amorphous InGaZnO4 of low density (5.53 g/cm³), O atom (bonded to 2 Ga and 1 Zn; 3.20 Å from the defect) at an O vacancy holding one H (charge -1; as H on metal; the missing O was bonded to 4 In; nearest metals In at 1.9 Å, In at 2.0 Å, In at 2.5 Å, In at 2.7 Å and Ga at 3.6 Å) / LAK on r²SCAN geometries (remark: such values missed their lab check; a learned potential made the glass; metals trap two of the electrons, and in HSE06 such forms are almost never as stable as charge +1; includes a lasting rearrangement of the glass) / ¹⁷O QCC (C_Q) 4.43 MHz